Calculated properties

Li2HfV6N9 (P6322) / r²SCAN+DMFT at 600 K with no U on the anions / ∫σ$_{DMFT}$(ω)dω/∫σ$_{band}$(ω)dω for ħω below 0.5 eV 135 % / DMFT luminous transmittance of a 10 nm thick metallic film 34 % / solar-weighted absorptance of a smooth, flat surface from dynamical mean-field theory 57 % / DMFT absorption coefficient at 5000 nm 17.1 per μm / DMFT reflectance at 5000 nm 76 % / band gap in the paramagnetic state (DMFT optics) 0.0 eV
TiNb2O6 (P321) / r²SCAN+DMFT at 600 K with no U on the anions / ∫σ$_{DMFT}$(ω)dω/∫σ$_{band}$(ω)dω for ħω below 0.5 eV 82 % / DMFT luminous transmittance of a 10 nm thick metallic film 89 % / solar-weighted absorptance of a smooth, flat surface from dynamical mean-field theory 66 % / DMFT absorption coefficient at 5000 nm 23.3 per μm / DMFT reflectance at 5000 nm 82 % / band gap in the paramagnetic state (DMFT optics) 0.0 eV
VO (C2/m) / r²SCAN+DMFT at 600 K with no U on the anions / ∫σ$_{DMFT}$(ω)dω/∫σ$_{band}$(ω)dω for ħω below 0.5 eV 55 % / DMFT luminous transmittance of a 10 nm thick metallic film 45 % / solar absorptance α$_{s}$ of the smooth metallic surface (DMFT) 50 % / DMFT absorption coefficient at 633 nm 50.0 per μm / DMFT reflectance at 633 nm 48 % / PM-state gap in the DMFT optical-response calculation 0.0 eV
Ti$_{2}$N$_{2}$F (C2/m, #12) / r²SCAN+DMFT at 600 K with no U on the anions / ∫σ$_{DMFT}$(ω)dω/∫σ$_{band}$(ω)dω for ħω below 0.5 eV 95 % / light transmittance τ$_{v}$ (10 nm film, DMFT) 78 % / solar absorptance α$_{s}$ of the smooth metallic surface (DMFT) 64 % / DMFT absorption coefficient at 633 nm 15.8 per μm / DMFT reflectance at 633 nm 13 % / band gap in the paramagnetic state (DMFT optics) 0.0 eV
Mg$_{7}$Ti$_{9}$N$_{16}$ (magnesium titanium nitride) (P2/m, #10) / r²SCAN+DMFT at 600 K with no U on the anions / ∫σ$_{DMFT}$(ω)dω/∫σ$_{band}$(ω)dω for ħω below 0.5 eV 90 % / DMFT luminous transmittance of a 10 nm thick metallic film 66 % / solar-weighted absorptance of a smooth, flat surface from dynamical mean-field theory 71 % / DMFT absorption coefficient at 5000 nm 27.4 per μm / DMFT reflectance at 5000 nm 92 % / band gap in the paramagnetic state (DMFT optics) 0.0 eV
Nb$_{3}$VO$_{5}$ (niobium vanadium oxide) (P2$_{1}$/m, #11) / r²SCAN+DMFT at 600 K with no U on the anions / ∫σ$_{DMFT}$(ω)dω/∫σ$_{band}$(ω)dω for ħω below 0.5 eV 70 % / DMFT luminous transmittance of a 10 nm thick metallic film 44 % / solar absorptance α$_{s}$ of the smooth metallic surface (DMFT) 45 % / DMFT absorption coefficient at 633 nm 49.3 per μm / DMFT reflectance at 633 nm 53 % / PM-state gap in the DMFT optical-response calculation 0.0 eV
cubic perovskite VSrO$_{3}$ / r²SCAN+DMFT at 600 K with no U on the anions / ∫σ$_{DMFT}$(ω)dω/∫σ$_{band}$(ω)dω for ħω below 0.5 eV 76 % / DMFT luminous transmittance of a 10 nm thick metallic film 91 % / solar-weighted absorptance of a smooth, flat surface from dynamical mean-field theory 63 % / DMFT absorption coefficient at 5000 nm 35.8 per μm / DMFT reflectance at 5000 nm 95 % / band gap in the paramagnetic state (DMFT optics) 0.0 eV
Ti$_{4}$SiN$_{3}$ (P6$_{3}$/mmc, #194) / r²SCAN+DMFT at 600 K with no U on the anions / ∫σ$_{DMFT}$(ω)dω/∫σ$_{band}$(ω)dω for ħω below 0.5 eV 97 % / DMFT luminous transmittance of a 10 nm thick metallic film 30 % / solar-weighted absorptance of a smooth, flat surface from dynamical mean-field theory 36 % / DMFT absorption coefficient at 5000 nm 39.7 per μm / DMFT reflectance at 5000 nm 92 % / band gap in the paramagnetic state (DMFT optics) 0.0 eV